When neutral H_i in ordered Ga0.5Al0.5Sb in C222, no. 21 (24-atom supercell, elemental reference states) is calculated with r2SCAN meta-GGA, the defect formation energy is 1.62 eV.

We ran DFT (PBEsol) on Ir_Ti in Si2Ti in P3212, no. 153 (1 of 9 replaced) and found that its DOS within ~0.4 eV of E_F is 0.364 states/eV per atom.

We ran HISS on neutral Ni_Zn in BaNi3Zn2 in P6/mmm, no. 191 (supercell of 36 atoms) and found that its DOS within ~0.4 eV of E_F is 0.289 states/eV per atom.

When a (100) film of Pt2Al (about 11 Å thick, with Au for the outermost Pt) is calculated with r2SCAN meta-GGA, the DOS within ~0.2 eV of E_F is 0.404 states/eV per atom.